## CsNaS (P-6m2)
GGA-PBEsol results
static dielectric constant κ: 12.2

## IrPdNi₂Ge₂ (#99)
GGA-PBEsol results
electron-phonon resistivity at 300 K: 37.0 μΩ cm

## Ti<sub>2</sub>PtS<sub>3</sub>Se<sub>3</sub> (P3m1)
r2SCAN+D3(BJ) results
D<sub>calc</sub>: 5.579 g/cm^3
avg. NN distance r<sub>NN</sub>: 2.452 Å
cell length a: 3.528 Å
⟨d<sub>NN</sub>⟩ (Ti site, 6-fold coordination): 2.495 Å

## As<sub>2</sub>ZrO<sub>5</sub> (Cmc2<sub>1</sub>)
LC-ωPBE results
calculated minimum direct band gap: 9.064 eV

## LiPdH (P4/mmm)
LDA results
average DOS within approximately ±0.2 eV of the Fermi level: 0.143 states/eV per atom

## NiCo<sub>2</sub>Pd (P4mm)
PET-OMat-S (machine-learned potential) results
bulk modulus B: 177 GPa

## ordered MgSi<sub>0.5</sub>Ge<sub>0.5</sub>P<sub>2</sub> (I-4)
PET-OMat-S (machine-learned potential) results
lowest zone-centre optic mode frequency (negative when imaginary): 114.5 cm-1

## ZrMoS<sub>2</sub>Te<sub>2</sub> (P-6m2)
MVS results
magnetic moment: 0.00 μ_B/atom

## Li2CdSiSe4 (I-42m)
r²SCAN results
electron effective mass m*: 0.21 m₀

## NbWMo4 (Cmm2)
SevenNet-l3i5 (machine-learned potential) results
formation energy per atom: -0.06 eV atom⁻¹

## 2H-gold, +1% uniaxial strain along [11-20], other dimensions held
HSE12s results
remark: without LO-TO splitting
highest optical phonon frequency at Γ: 139 cm-1

## ordered In<sub>0.4</sub>Ga<sub>0.2</sub>Al<sub>0.4</sub>P (I-4m2), +1.5% shear strain between [110] and [001]
r²SCAN results
static dielectric constant κ: 11.1

## magnesium nitride (P6<sub>3</sub>/mmc)
SG4 results
volume: 12.5 Å^3/atom

## Cs<sub>2</sub>Li<sub>4</sub>BiSb (Pmm2)
PBEsol+D3(BJ)+SOC results
remark: without LO-TO splitting
highest optical phonon frequency at Γ: 408 cm-1

## silver zinc tin sulfide (I-4)
r2SCAN+SOC results
volume: 23.0 Å^3/atom

## Mg2SnGeO6 (R3)
SevenNet-l3i5 (machine-learned potential) results
remark: without LO-TO splitting
highest optical phonon frequency at Γ: 637 cm-1